Computed values

PBEsol gives SrPtO3 (No. 182) a Debye temperature ΘD from the average sound velocity of 325.2 K.
HSE06 gives La2CuZnN (No. 123) a Debye temperature ΘD from the average sound velocity of 311.2 K.
PBEsol gives ZrMoSi4C6 (No. 25) a Debye temperature ΘD from the average sound velocity of 446.7 K.
PBEsol gives CrVO4-type GaPO4 (No. 63) a Debye temperature ΘD from the average sound velocity of 627.4 K.
PBEsol gives MgZn4O5 (No. 82) a Debye temperature ΘD from the average sound velocity of 413.1 K.
PET-MAD-S 1.6+D3(BJ) (machine-learned potential) predicts that BAl4As4Sb (No. 44) has a Debye temperature ΘD from the average sound velocity of 381.5 K.
PBEsol gives La2Rh (No. 164) a Debye temperature ΘD from the average sound velocity of 143.6 K.
HSEsol predicts that Ca2MoO5 (No. 5) has a Debye temperature ΘD from the average sound velocity of 409.0 K.
HSE12 gives RbNaTeBr4Cl2 (No. 5) a Debye temperature ΘD from the average sound velocity of 105.4 K.
HISS gives Be2MgCdSe4 (No. 82) a Debye temperature ΘD from the average sound velocity of 318.1 K.
PBEsol predicts that Cs3LiBr4 (No. 221) has a Debye temperature ΘD from the average sound velocity of 126.3 K.
PET-OMat-S (machine-learned potential) predicts that Ga2Al5P7 (No. 44) has a Debye temperature ΘD from the average sound velocity of 498.6 K.
PBEsol gives MgHg2S3 (No. 71) a Debye temperature ΘD from the average sound velocity of 218.0 K.
PBEsol gives Sr3Mg2As4 (No. 12) a Debye temperature ΘD from the average sound velocity of 290.5 K.
PBEsol gives CsMg2Cd2P3 (No. 166) a Debye temperature ΘD from the average sound velocity of 292.8 K.
HISS gives NbAu (No. 123) a Debye temperature ΘD from the average sound velocity of 320.7 K.
PET-OMat-S (machine-learned potential) gives Co6CuRuAl4 (No. 107) a Debye temperature ΘD from the average sound velocity of 453.4 K.
BEEF-vdW gives CdTiBr6 (No. 148) a Debye temperature ΘD from the average sound velocity of 165.2 K.
PBEsol predicts that NaLuPo2 (R-3m) has a Debye temperature ΘD from the average sound velocity of 155.8 K.
PBEsol predicts that ScGa3O6 (No. 187) has a Debye temperature ΘD from the average sound velocity of 476.1 K.
PBEsol predicts that Au2ZnSnSeTe3 (Cm) has a Debye temperature ΘD from the average sound velocity of 153.4 K.
PET-OMat-S (machine-learned potential) predicts that SnSiC (No. 44) has a Debye temperature ΘD from the average sound velocity of 394.9 K.
PBEsol predicts that Ti2Al3 (No. 43) has a Debye temperature ΘD from the average sound velocity of 602.3 K.
LDA predicts that MgLaCuP2 (No. 156) has a Debye temperature ΘD from the average sound velocity of 379.9 K.